Simulation summary

Q: What does r²SCAN+rVV10 give for the reaction Hf-O + H2O → Hf-OH + H-O of one molecule with one Hf-O bond in amorphous HfO2 (at one 2.48 Å bond picked as typical, with the attacked Hf bonded to 7 O, and the leaving O to 3 Hf at angles of 96° and 138° to the bond) (remark: this method missed its lab check on reaction energies; a learned potential made the glass; other bonds change too; the search is unsure in glasses with a metal; includes a lasting rearrangement of the glass; the search may have missed a lower form)?
A: The free energy of reaction (each gas at 1 bar, 25 °C) is 0.25 eV, the free energy of reaction (each gas at 1 bar, 400 °C) is 0.90 eV and the free energy of reaction (each gas at 1 bar, 900 °C) is 1.72 eV.

Q: What does r²SCAN+rVV10 give for the reaction Si-CH3 + H2O → Si-OH + CH4 of one molecule with one Si-CH3 bond in organosilicate glass (SiCOH) with one methyl group to three Si (modelled as Si30C10O55H30) (at one 1.83 Å bond picked as typical, with the attacked Si bonded to 3 O and 1 C, and the leaving C to 3 H and 1 Si at angles of 110°, 111° and 111° to the bond) (remark: this method missed its lab check on reaction energies; the glass is a bond-switching model)?
A: The free energy of reaction (each gas at 1 bar, with the by-product removed to the gas, 25 °C) is -1.11 eV, the free energy of reaction (each gas at 1 bar, with the by-product removed to the gas, 400 °C) is -1.05 eV and the free energy of reaction (each gas at 1 bar, with the by-product removed to the gas, 900 °C) is -0.95 eV.

Task: estimate the r²SCAN+rVV10 result for the reaction Si-N + H2O → Si-OH + H-N of one molecule with one Si-N bond in amorphous SiOCN with 11% H (modelled as Si40O40N18C10H14) (at one 1.73 Å bond picked for a low transition state, with the attacked Si bonded to 2 O, 1 N and 1 C, and the leaving N to 3 Si at angles of 107° and 135° to the bond) (remark: this method missed its lab check on reaction energies; the glass is a bond-switching model; the attacked bond doesn't fully break).
Answer: free energy of reaction (each gas at 1 bar, 25 °C) 0.81 eV, free energy of reaction (each gas at 1 bar, 400 °C) 1.44 eV and free energy of reaction (each gas at 1 bar, 900 °C) 2.25 eV

Task: estimate the r²SCAN+rVV10 result for the reaction Si-C + HBr → Si-Br + H-C of one molecule with one Si-C bond in hydrogenated amorphous silicon carbonitride (SiCN:H) with 39% H (modelled as Si36N22C28H54) (at one 1.89 Å bond picked for a low transition state, with the attacked Si bonded to 1 H, 2 N and 1 C, and the leaving C to 1 H and 3 Si at angles of 99°, 112° and 124° to the bond) (remark: this method missed its lab check on reaction energies; the glass is a bond-switching model).
Answer: free energy of reaction (each gas at 1 bar, 25 °C) -0.16 eV, free energy of reaction (each gas at 1 bar, 400 °C) 0.43 eV and free energy of reaction (each gas at 1 bar, 900 °C) 1.20 eV

Q: What does r²SCAN+rVV10 give for the reaction Hf-N + HF → Hf-F + H-N of one molecule with one Hf-N bond in amorphous Hf2Si2O5N2 (at one 2.21 Å bond picked for a low transition state, with the attacked Hf bonded to 3 O and 4 N, and the leaving N to 2 Si and 2 Hf at angles of 94°, 94° and 142° to the bond) (remark: this method missed its lab check on reaction energies; a learned potential made the glass; other bonds change too; the search is unsure in glasses with a metal; the molecule splits at another bond first; the attacked bond doesn't fully break)?
A: The free energy of reaction (each gas at 1 bar, 25 °C) is -0.88 eV, the free energy of reaction (each gas at 1 bar, 400 °C) is -0.28 eV and the free energy of reaction (each gas at 1 bar, 900 °C) is 0.49 eV.

Q: What does r²SCAN+rVV10 give for the reaction Si-F + NH3 → Si-NH2 + HF of one molecule with one Si-F bond in F-doped silicon oxide (SiOF) with 7 at.% F (amorphous Si₃₆F₈O₆₈ model) (at one 1.58 Å bond picked for a low product, with the attacked Si bonded to 1 F and 3 O, and the leaving F to 1 Si) (remark: this method missed its lab check on reaction energies; the glass is a bond-switching model)?
A: The free energy of reaction (each gas at 1 bar, with the by-product removed to the gas, 25 °C) is 0.69 eV, the free energy of reaction (each gas at 1 bar, with the by-product removed to the gas, 400 °C) is 0.69 eV and the free energy of reaction (each gas at 1 bar, with the by-product removed to the gas, 900 °C) is 0.66 eV.

Q: What does r²SCAN+rVV10 give for the reaction Si-OH + H2 → Si-H + H2O of one molecule with one Si-OH bond in a-SiO₂ with OH:Si = 1:6 (Si₃₆O₇₅H₆ cell) (at one 1.62 Å bond picked as typical, with the attacked Si bonded to 4 O, and the leaving O to 1 H and 1 Si at an angle of 124° to the bond) (remark: this method missed its lab check on reaction energies; the glass is a bond-switching model)?
A: The free energy of reaction (each gas at 1 bar, with the by-product removed to the gas, 25 °C) is 1.23 eV, the free energy of reaction (each gas at 1 bar, with the by-product removed to the gas, 400 °C) is 1.12 eV and the free energy of reaction (each gas at 1 bar, with the by-product removed to the gas, 900 °C) is 1.03 eV.

Task: estimate the r²SCAN+rVV10 result for the reaction Si-O + HCl → Si-Cl + H-O of one molecule with one Si-O bond in phosphosilicate glass (PSG) with P:Si = 1:8 (Si₃₂P₄O₇₄ model) (at one 1.63 Å bond picked for a low transition state, with the attacked Si bonded to 4 O, and the leaving O to 2 Si at an angle of 137° to the bond) (remark: this method missed its lab check on reaction energies; the glass is a bond-switching model).
Answer: free energy of reaction (each gas at 1 bar, 25 °C) 1.01 eV, free energy of reaction (each gas at 1 bar, 400 °C) 1.57 eV and free energy of reaction (each gas at 1 bar, 900 °C) 2.28 eV

Task: estimate the r²SCAN+rVV10 result for the reaction Si-O + HCl → Si-Cl + H-O of one molecule with one Si-O bond in organosilicate glass (SiCOH) with CH3/Si = 1 (Si₂₂C₂₂O₃₃H₆₆ model) (at one 1.64 Å bond picked for a low transition state, with the attacked Si bonded to O at 1.62, O at 1.64, O at 1.65 and C at 1.84 Å, and the leaving O to 2 Si at an angle of 127° to the bond) (remark: this method missed its lab check on reaction energies; the glass is a bond-switching model).
Answer: free energy of reaction (each gas at 1 bar, 25 °C) 0.55 eV, free energy of reaction (each gas at 1 bar, 400 °C) 1.10 eV and free energy of reaction (each gas at 1 bar, 900 °C) 1.79 eV

Q: What does r²SCAN+rVV10 give for the reaction Si-C + H2O → Si-OH + H-C of one molecule with one Si-C bond in amorphous silicon oxycarbide with 9% C and no H (modelled as Si42C10O64) (at one 1.94 Å bond picked for a low transition state, with the attacked Si bonded to 3 O and 1 C, and the leaving C to 4 Si at angles of 106°, 110° and 114° to the bond) (remark: this method missed its lab check on reaction energies; the glass is a bond-switching model)?
A: The free energy of reaction (each gas at 1 bar, 25 °C) is -0.82 eV, the free energy of reaction (each gas at 1 bar, 400 °C) is -0.19 eV and the free energy of reaction (each gas at 1 bar, 900 °C) is 0.61 eV.

Task: estimate the r²SCAN+rVV10 result for the reaction B-O + HCl → B-Cl + H-O of one molecule with one B-O bond in BPSG oxide with atomic ratios B/Si = 3/14 and P/Si = 2/14 (simulation cell Si₂₈B₆P₄O₇₅) (at one 1.35 Å bond picked for a low product, with the attacked B bonded to 3 O, and the leaving O to 1 B and 1 Si at an angle of 134° to the bond) (remark: this method missed its lab check on reaction energies; the glass is a bond-switching model; the attacked bond doesn't fully break).
Answer: free energy of reaction (each gas at 1 bar, 25 °C) 0.03 eV, free energy of reaction (each gas at 1 bar, 400 °C) 0.65 eV and free energy of reaction (each gas at 1 bar, 900 °C) 1.45 eV

Task: estimate the r²SCAN+rVV10 result for the reaction Si-Si + HF → Si-F + H-Si of one molecule with one Si-Si bond in amorphous Si₄₀O₇₀ cell representing SiOₓ at x = 1.75 (at one 2.32 Å bond picked as typical, with the attacked Si bonded to 3 O and 1 Si, and the leaving Si to 3 O and 1 Si at angles of 104°, 114° and 115° to the bond) (remark: this method missed its lab check on reaction energies; the glass is a bond-switching model).
Answer: free energy of reaction (each gas at 1 bar, 25 °C) -0.45 eV, free energy of reaction (each gas at 1 bar, 400 °C) 0.15 eV and free energy of reaction (each gas at 1 bar, 900 °C) 0.93 eV

Task: estimate the r²SCAN+rVV10 result for the reaction Si-O + NH3 → Si-NH2 + H-O of one molecule with one Si-O bond in Si₂₇C₁₈O₄₅H₅₄ model of porous organosilicate glass (SiCOH) with two methyls for every three silicon atoms (at one 1.63 Å bond picked as typical, with the attacked Si bonded to 4 O, and the leaving O to 2 Si at an angle of 137° to the bond) (remark: this method missed its lab check on reaction energies; the glass is a bond-switching model).
Answer: free energy of reaction (each gas at 1 bar, 25 °C) 0.96 eV, free energy of reaction (each gas at 1 bar, 400 °C) 1.58 eV and free energy of reaction (each gas at 1 bar, 900 °C) 2.36 eV

Task: estimate the r²SCAN+rVV10 result for the reaction Se-Se + HF → Se-F + H-Se of one molecule with one Se-Se bond in a-GeSe₂ (at one 2.36 Å bond picked as typical, with the attacked Se bonded to 1 Se and 1 Ge, and the leaving Se to 1 Ge and 1 Se at an angle of 98° to the bond) (remark: this method missed its lab check on reaction energies; a learned potential made the glass; the attacked bond doesn't fully break).
Answer: free energy of reaction (each gas at 1 bar, 25 °C) 1.48 eV, free energy of reaction (each gas at 1 bar, 400 °C) 2.02 eV and free energy of reaction (each gas at 1 bar, 900 °C) 2.71 eV

Q: What does r²SCAN+rVV10 give for the reaction Ga-O + HF → Ga-F + H-O of one molecule with one Ga-O bond in a-InGaZnO₄ (at one 2 Å bond picked for a low transition state, with the attacked Ga bonded to 5 O, and the leaving O to 2 Ga and 2 In at angles of 93°, 100° and 121° to the bond) (remark: this method missed its lab check on reaction energies; a learned potential made the glass; other bonds change too; the search is unsure in glasses with a metal; the molecule splits at another bond first; the attacked bond doesn't fully break)?
A: The free energy of reaction (each gas at 1 bar, 25 °C) is -0.59 eV, the free energy of reaction (each gas at 1 bar, 400 °C) is -0.03 eV and the free energy of reaction (each gas at 1 bar, 900 °C) is 0.69 eV.

Q: What does r²SCAN+rVV10 give for the reaction Si-O + HF → Si-F + H-O of one molecule with one Si-O bond in standard-density a-SiO₂ network prepared by the bond-switch technique (at one 1.64 Å bond picked for a low product, with the attacked Si bonded to 4 O, and the leaving O to 2 Si at an angle of 143° to the bond) (remark: this method missed its lab check on reaction energies; the glass is a bond-switching model)?
A: The free energy of reaction (each gas at 1 bar, 25 °C) is -0.76 eV, the free energy of reaction (each gas at 1 bar, 400 °C) is -0.19 eV and the free energy of reaction (each gas at 1 bar, 900 °C) is 0.53 eV.

Q: What does r²SCAN+rVV10 give for the reaction Si-Si + HF → Si-F + H-Si of one molecule with one Si-Si bond in hydrogenated amorphous silicon carbide (a-SiC:H, 42 at.% H, Si₄₀C₄₄H₆₀ cell) (at one 2.4 Å bond picked as typical, with the attacked Si bonded to 1 H, 1 C and 2 Si, and the leaving Si to 3 C and 1 Si at angles of 89°, 111° and 119° to the bond) (remark: this method missed its lab check on reaction energies; the glass is a bond-switching model)?
A: The free energy of reaction (each gas at 1 bar, 25 °C) is 0.11 eV, the free energy of reaction (each gas at 1 bar, 400 °C) is 0.71 eV and the free energy of reaction (each gas at 1 bar, 900 °C) is 1.49 eV.

Q: What does r²SCAN+rVV10 give for the reaction Si-Si + H2O → Si-OH + H-Si of one molecule with one Si-Si bond in SiN:H (Si-rich, amorphous, H content 13 at.%, model Si₅₂N₅₆H₁₆) (at one 2.58 Å bond picked as typical, with the attacked Si bonded to 3 N and 1 Si, and the leaving Si to 3 N and 1 Si at angles of 100°, 117° and 123° to the bond) (remark: this method missed its lab check on reaction energies; the glass is a bond-switching model; other bonds change too)?
A: The free energy of reaction (each gas at 1 bar, 25 °C) is 0.74 eV, the free energy of reaction (each gas at 1 bar, 400 °C) is 1.40 eV and the free energy of reaction (each gas at 1 bar, 900 °C) is 2.24 eV.